| Crystal | Symmetry | Case | Method | Remark | Result |
|---|---|---|---|---|---|
| 4H-SiC | P63mc | S atom occupying a C lattice site neighboring a C interstitial, at a hexagonal (h) C lattice site, total spin moment 0 μB in the +2 charge state and 1 μB in the +1 charge state | DD-r²SCAN | it has rearranged away from the named sites; the pair isn't bound at some charges; such values missed their lab check | energy released on relaxing charge state +2 from the equilibrium geometry of charge state +1 to its own 1.01 eV; electron–phonon coupling strength (Huang–Rhys factor) in charge state +2, from the geometry of charge state +1 21; energy of the effective phonon mode at charge +2, 1D configuration coordinate for the +2/+1 transition 46 meV; energy released on relaxing charge state +1 from the equilibrium geometry of charge state +2 to its own 0.53 eV; electron–phonon coupling strength (Huang–Rhys factor) in charge state +1, from the geometry of charge state +2 8.6; energy of the effective phonon mode at charge +1, 1D configuration coordinate for the +2/+1 transition 57 meV |
| monoclinic HfO2 | P21/c | Y atom occupying a Hf lattice site neighboring a vacancy on the O sublattice, at the O site with 3 Hf neighbors (average distance 2.08 Å), spin moment 1 μB in the 0 charge state and 0 μB in the -1 charge state | HSE06 | such values missed their lab check | energy released on relaxing charge state 0 from the equilibrium geometry of charge state -1 to its own 0.95 eV; electron–phonon coupling strength (Huang–Rhys factor) in charge state 0, from the geometry of charge state -1 27; energy of the effective phonon mode at charge 0, 1D configuration coordinate for the 0/-1 transition 28 meV; energy released on relaxing charge state -1 from the equilibrium geometry of charge state 0 to its own 0.90 eV; electron–phonon coupling strength (Huang–Rhys factor) in charge state -1, from the geometry of charge state 0 26; energy of the effective phonon mode at charge -1, 1D configuration coordinate for the 0/-1 transition 27 meV |
| Si | - | Sn on a lattice site neighboring Cu in an interstitial position, net magnetization 0 μB (q = +1), 1 μB (q = 0) | DD-r²SCAN | such values missed their lab check | energy released on relaxing charge state +1 from the equilibrium geometry of charge state 0 to its own 0.01 eV; electron–phonon coupling strength (Huang–Rhys factor) in charge state +1, from the geometry of charge state 0 0.30; energy of the effective phonon mode at charge +1, 1D configuration coordinate for the +1/0 transition 32 meV; energy released on relaxing charge state 0 from the equilibrium geometry of charge state +1 to its own 0.01 eV; electron–phonon coupling strength (Huang–Rhys factor) in charge state 0, from the geometry of charge state +1 0.29; energy of the effective phonon mode at charge 0, 1D configuration coordinate for the +1/0 transition 31 meV |